DFT results

| crystal | case | theory | remark | result |
|---|---|---|---|---|
| CH₃C(O)₂CHC(C)O(ads) → CH₃C(CH)(O)O(ads) + CCO(ads) on Ru(10-11) | - | harmonic transition-state theory on optB88-vdW//rev-vdW-DF2 | the same calculation in rev-vdW-DF2 missed its lab check on barriers | log10 of the forward rate constant in s⁻¹ at 200 °C 2.5; log10 of the forward rate constant in s⁻¹ at 300 °C 4.6; log10 of the forward rate constant in s⁻¹ at 400 °C 6.0; log10 of the reverse rate coefficient in s⁻¹ per surface site at 300 °C, for unit coverages of the reacting species 1.3 |
| the reaction CNC(CH3)NC* → CNC(CH2)NC* + H* on Rh(111) | - | harmonic transition-state theory on optB88-vdW//rev-vdW-DF2 | the same calculation in rev-vdW-DF2 missed its lab check on barriers | log10 of the forward rate constant in s⁻¹ at 200 °C -3.1; log10 of the forward rate constant in s⁻¹ at 300 °C -0.4; log10 of the forward rate constant in s⁻¹ at 400 °C 1.4; log10 of the reverse rate coefficient in s⁻¹ per surface site at 300 °C, for unit coverages of the reacting species 5.6 |
| surface step AlH₃* + CoCl₂* → AlH₃Cl* + CoCl* on the Al/Co-terminated (110) face of CoAl | - | harmonic transition-state theory on optB88-vdW//rev-vdW-DF2 | the same calculation in rev-vdW-DF2 missed its lab check on barriers; the program warned about an electronic state; only an estimate, as no saddle converged | log₁₀(k_1/s⁻¹), forward step, per site with θ = 1 for each adsorbed reactant, T = 200 °C 13.0; log₁₀(k_1/s⁻¹), forward step, per site with θ = 1 for each adsorbed reactant, T = 300 °C 13.1; log₁₀(k_1/s⁻¹), forward step, per site with θ = 1 for each adsorbed reactant, T = 400 °C 13.1; log10 of the reverse rate coefficient in s⁻¹ per surface site at 300 °C, for unit coverages of the reacting species 9.0 |
| reaction MoH2Cp2* → MoHCp2* + H* on Si-terminated tetragonal MoSi2(112) precovered with 15.7 Si per nm² | 1.65 nm² of surface per periodic cell | harmonic transition-state theory on RPBE//rev-vdW-DF2 | the surface itself rearranges; the layer rearranges into a lower form than its reference; an adsorbed state may be short-lived; the barrier may be far too high, as the path may not begin at the reactant's lowest pose; the search may have missed a lower arrangement of the layer; the layer is metastable; may be too fast, as any rise to the separated fragments isn't counted | log10 of the forward rate constant in s⁻¹ at 200 °C -1.2; log10 of the forward rate constant in s⁻¹ at 300 °C 1.3; log10 of the forward rate constant in s⁻¹ at 400 °C 3.0 |
| CHCCH(ads) → CHC(ads) + CH(ads) on Mo(321) | - | harmonic transition-state theory on RPBE//rev-vdW-DF2 | - | log10 of the forward rate constant in s⁻¹ at 200 °C 5.2; log10 of the forward rate constant in s⁻¹ at 300 °C 6.6; log10 of the forward rate constant in s⁻¹ at 400 °C 7.7; log10 of the reverse rate coefficient in s⁻¹ per surface site at 300 °C, for unit coverages of the reacting species 2.3 |
| CC(O)CC(CF₃)O(ads) → CC(O)CC(CF₂)O(ads) + F(ads) on Al-terminated θ-phase CuAl₂(001) | - | harmonic transition-state theory on RPBE//rev-vdW-DF2 | the surface itself rearranges | log10 of the forward rate constant in s⁻¹ at 200 °C 8.0; log10 of the forward rate constant in s⁻¹ at 300 °C 8.7; log10 of the forward rate constant in s⁻¹ at 400 °C 9.3; log10 of the reverse rate coefficient in s⁻¹ per surface site at 300 °C, for unit coverages of the reacting species -1.2 |
| the reaction cyclo[CH(CH2CH3)CH2CH2CH2CH2]* → cyclo[C(CH2CH3)CH2CH2CH2CH2]* + H* on Ir(111) | - | harmonic transition-state theory on r2SCAN+rVV10//rev-vdW-DF2 | the same calculation in rev-vdW-DF2 missed its lab check on barriers; further bonds break past the saddle | log10 of the forward rate constant in s⁻¹ at 200 °C 6.1; log10 of the forward rate constant in s⁻¹ at 300 °C 7.3; log10 of the forward rate constant in s⁻¹ at 400 °C 8.1; log10 of the reverse rate coefficient in s⁻¹ per surface site at 300 °C, for unit coverages of the reacting species 7.2; log10 of the reaction probability per gas-surface collision at 300 °C -0.3 |
| cyclo[C(CH₂CH₃)(SiI)CHCHCHCH]* → EtCp* + SiI* on Ni/Si-terminated NiSi(111) | - | harmonic transition-state theory on RPBE//rev-vdW-DF2 | - | log10 of the forward rate constant in s⁻¹ at 200 °C 7.6; log10 of the forward rate constant in s⁻¹ at 300 °C 8.8; log10 of the forward rate constant in s⁻¹ at 400 °C 9.6; log10 of the reverse rate coefficient in s⁻¹ per surface site at 300 °C, for unit coverages of the reacting species -1.8 |